Formula	Symmetry	Functional	Result
Li2ZnO2	Fdd2	HSE06 hybrid DFT	atomic volume 10 Å^3/atom
Sr2CaBr6	P321	r²SCAN+rVV10	ΔHf -2.4 eV atom⁻¹